Simulation summary

Within r²SCAN+D3(BJ), monoclinic Hf$_3$ZrS$_5$Se$_3$ in Cm (+1% (100) biaxial strain, out-of-plane dimension fixed) is found to have a reciprocal of the direction-averaged inverse hole effective mass of 0.316 m₀, a strain energy per atom of 2.352 meV atom⁻¹ and a mean biaxial stress (tension positive) of 1.575 GPa.